Simulation summary

HSE06 on r2SCAN geometries run on amorphous InGaZnO4 quenched at 3 K/ps, In atom (neighbours O at 2.07, 2.19, 2.22, 2.29 and 2.38 Å; nearest metal Ga at 2.84 Å; 1.95 Å from the defect) with the most spin in its sphere at an O vacancy (charge +1; the missing O was bonded to 1 In, 1 Ga and 1 Zn; nearest metals Ga at 1.6 Å, Zn at 1.8 Å, In at 2.0 Å, Zn at 3.4 Å and In at 3.4 Å) (remark: not checked against measurements; a learned potential made the glass; this method's Ga and In couplings were 30 to 70% too small in two measured radicals; the isotropic part lacks core polarization; this form is never the stable one in HSE06) finished: Fermi contact term for ¹¹⁵In = 2605 MHz, principal ¹¹⁵In hyperfine coupling constant of least magnitude = 2543 MHz, ¹¹⁵In hyperfine coupling tensor principal component (intermediate in magnitude) = 2545 MHz, largest-magnitude principal value of the ¹¹⁵In hyperfine tensor = 2728 MHz